potassium manganese fluoride, film, in (100) orientation,, around 9 Å in thickness by DFT-LDA (remark: not the ground state) -> net magnetic moment μ 1.00 μB per atom
ordered Mg0.5Zn0.5Te0.375Se0.625 (P1) by mBJ -> computed VBM–CBM gap 2.82 eV
Mo2IrPt5 (Amm2) by hybrid DFT (HSE06) (remark: doubtful: it includes the strain energy of another functional's geometry) -> MoIr3–MoPt3 mixing energy (P63/mmc endmembers as reference) 32.13 meV/atom
ordered Sr0.5Ca0.5PdAg (Imm2) by DFT (PBEsol) -> DOS near E_F (about ±0.4 eV) 0.333 states/eV per atom, G_H 33.30 GPa, VRH-averaged elastic modulus E 87.97 GPa, CaPdAg–SrPdAg mixing energy (Imma endmembers as reference) 3.628 meV/atom, isotropic Poisson ratio (VRH) 0.321, aggregate compressional wave velocity V_P 4.078 km s⁻¹